amorphous HfO2 with 6.7 OH per nm², carrying the product of O-H* + Mo(NMe2)4 → O-Mo(NMe2)3* + HNMe2, reaction Mo(NMe2)3* + H2 → MoH(NMe2)2* + HNMe2, 1.19 nm² cell, gas at 10 Pa by transition-state theory on HSE06-D3(BJ)//r²SCAN+rVV10 (remark: not checked against measurements; one patch of a glass that a learned potential made; the precursor's own reaction is doubtful) → Arrhenius activation energy of the reaction from the adsorbed state (250 °C) 0.81 eV, log10 of the rate constant of the reaction from the adsorbed state in s⁻¹ (250 °C) 3.5, log10 of the reverse rate constant in s⁻¹ (250 °C) 6.0, Arrhenius activation energy of desorption of the gaseous product (250 °C) 0.56 eV, log10 of the rate constant of desorption of the gaseous product in s⁻¹ (250 °C) 11.8, log10 of the reaction probability per collision (250 °C) -9.7
amorphous SiO2 with 4.1 OH/nm², reaction O-H* + AlHMe2 → O-AlHMe* + CH4 (AlHMe2 = hydridodimethylaluminium) at a full inhibitor layer of (dimethylamino)trimethylsilane (bound by SiMe3(NMe2) + H* → SiC3H9* + C2H7N; 2.8 per nm²), less one molecule per cell,, 1.45 nm² cell, gas at 10 Pa by transition-state theory on optB88-vdW//r²SCAN+rVV10 (remark: not checked against measurements; one patch of a glass that a learned potential made; the slab has a lower form; with estimated vibrations) → Arrhenius activation energy of the reaction from the adsorbed state (250 °C) 0.67 eV, log10 of the rate constant of the reaction from the adsorbed state in s⁻¹ (250 °C) 6.8, log10 of the reverse rate constant in s⁻¹ (250 °C) -11.3, Arrhenius activation energy of desorption of the gaseous product (250 °C) 0.17 eV, log10 of the rate constant of desorption of the gaseous product in s⁻¹ (250 °C) 11.3, log10 of the reaction probability per collision (250 °C) -2.9
bare Cu(111), reaction SiH(NMe2)3 → Si(NMe2)3* + H* (SiH(NMe2)3 = tris(dimethylamino)silane) at a full inhibitor layer of butanethiol (bound by BuSH → C4H9S* + ½ H2; 6.1 per nm²), 1.48 nm² cell, gas at 10 Pa by transition-state theory on optB88-vdW//r²SCAN+rVV10 (remark: not checked against measurements; a structure isn't fully relaxed; a surface atom is drawn up, over an unknown barrier; from a constrained structure, not a true saddle; its electronic state is in doubt; with estimated vibrations) → Arrhenius activation energy of the reaction from the adsorbed state (250 °C) 3.62 eV, log10 of the rate constant of the reaction from the adsorbed state in s⁻¹ (250 °C) -22.8, log10 of the reaction probability per collision (250 °C) -36.0
bare TiN(100) slab, reaction Mo(CO)6 → Mo(CO)5* + CO* at a full inhibitor layer of ethanol (bound by EtOH → C2H5O* + ½ H2; 6.7 per nm²), 1.78 nm² cell, gas at 10 Pa by transition-state theory on r²SCAN+rVV10 (remark: not checked against measurements; from a constrained structure, not a true saddle; its electronic state is in doubt; with estimated vibrations) → Arrhenius activation energy of the reaction from the adsorbed state (250 °C) 1.79 eV, log10 of the prefactor of the reaction from the adsorbed state in s⁻¹ (250 °C) 10.6, log10 of the rate constant of the reaction from the adsorbed state in s⁻¹ (250 °C) -6.6, log10 of the forward rate per site in s⁻¹, ignoring the reverse reaction (250 °C) -16.6